## orthorhombic Ni₆Co₃Fe₂Mn (Pmm2, orthorhombic), at the lattice parameters of MnFe₂Pd₃Ni₆
PBEsol results
net magnetic moment μ: 1.43 μB per atom

## LaBiFe2O6 (P4/mmm)
PBEsol results
net magnetic moment μ: 0.56 μB per atom

## MnFeCo3Pd3 (Pmmm), +4.5% shear strain between [100] and [001]
LDA results
net magnetic moment μ: 1.27 μB per atom

## rhombohedral Co₃Fe₃S₈ (R3̄m, rhombohedral)
WC results
net magnetic moment μ: 0.23 μB per atom

## tetragonal FeSrNO₂ (P4/mmm, tetragonal)
PBE+U results
net magnetic moment μ: 0.60 μB per atom

## cubic FeCu₆GeS₈ (F4̄3m, cubic), at 5 GPa
LDA results
net magnetic moment μ: 0.11 μB per atom

## Suzuki phase MnNa₆Cl₈
r2SCAN results
net magnetic moment μ: 0.33 μB per atom

## orthorhombic PtCoLiO₄ (Imma, orthorhombic)
PBE+U results
net magnetic moment μ: 0.00 μB per atom

## FeCo3 (Cmmm), +2.4% biaxial strain in the (001) plane, other dimensions held
revTPSS results
net magnetic moment μ: 1.92 μB per atom

## Fe3Pt2Ni3 (P4mm)
WC results
net magnetic moment μ: 1.34 μB per atom

## orthorhombic Mn₂MgSe₃ (Cmcm, orthorhombic)
BLYP results
net magnetic moment μ: 0.00 μB per atom

## MnSbO3 (R3m), -3% biaxial strain in the (0001) plane, other dimensions held
PBEsol results
net magnetic moment μ: 0.80 μB per atom